Computed values

With r²SCAN+rVV10, we obtain for the etch step (*N)2(*NH)Si(NH2) + HF(g) → (*N)(*NH)SiF(NH2) + *NH (HF breaking the Si-N back bond (to *N), with a neighbouring group of the surface as the proton's relay) on non-crystalline Si₃N₄ with surface concentrations [NH₂] = 4.3 nm⁻² and [NH] = 4.3 nm⁻² (at the Si atom initially coordinated to four N atoms at 1.71, 1.71, 1.81 and 1.85 Å, breaking the 1.85 Å bond, 1.16 nm² supercell) (remark: its edge-sharing tetrahedra may be unusually reactive; one patch of a glass that a learned potential made; one site of one small amorphous model; the surface is metastable, as it has a lower form) an equilibrium length of the product's new Si-F bond of 1.62 Å, a shorter of the two new N-H bond lengths in the product of 1.01 Å and a d(N-H) of the newly formed bond in the product, longer of two of 1.01 Å.

With r²SCAN+rVV10, we obtain for the etch step (*O)2SiF2 + ClF3(g) → (*O)SiF3 + *OClF2 (ClF3 breaking the Si-O back bond) on a-SiO₂ with a surface fluorine concentration of 4.1 at./nm² (site: Si, initial bonds: F 1.56 Å, F 1.58 Å, O 1.60 Å, O 1.61 Å, bond broken: 1.61 Å, cell area: 1.45 nm²) (remark: one patch of a glass that a learned potential made; one site of one small amorphous model; the surface is metastable, as it has a lower form) an equilibrium length of the product's new Si-F bond of 1.58 Å and an equilibrium length of the product's new O-Cl bond of 1.82 Å.